Calculated properties

When the gas-phase dissociative electron attachment e⁻ + ReO(NMe2) → Re(NMe2)⁻ + O is calculated with PBE0-D3(BJ)//ωB97X-D3(BJ) (remark: not checked against measurements), the reaction threshold energy from thermochemistry at 0 K is 6.24 eV.
When the gas-phase dissociative electron attachment e⁻ + SiCpF2 → SiCpF⁻ (rearranged) + F is calculated with ωB97M-V//ωB97X-D3(BJ) (remark: not checked against measurements), the reaction threshold energy from thermochemistry at 0 K is 4.16 eV.
We ran ωB97M-V//ωB97X-D3(BJ) on the gas-phase dissociative ionization e⁻ + GaH(OMe) → GaH⁺ + OCH3 + 2 e⁻ (remark: not checked against measurements) and found that its reaction threshold energy from thermochemistry at 0 K is 10.66 eV.
When the gas-phase ion-pair formation e⁻ + IrMeF3 → IrF3⁻ + CH3⁺ + e⁻ is calculated with PBE0-D3(BJ)//ωB97X-D3(BJ) (remark: not checked against measurements; a ground state's spin is unsure), the reaction threshold energy from thermochemistry at 0 K is 9.36 eV.